First-principles data

TlGaSn2Se6 in P1, No. 1
functional: an optimally tuned hybrid (PBE-based)
tuned share of exact exchange at short range: 29.7 %
spread of the Wannier function that it's tuned on: 3.33 Å²

Cd2Ga5As5I4 in Imm2, No. 44
functional: r2SCAN+rVV10
holes' distance to the next band at their edge: 0.47 eV
electrons' least distance to the next band, among the states near their edge: 0.39 eV
holes' least distance to the next band, among the states near their edge: 0.32 eV
mean electron mass within the layers: 0.11 mₑ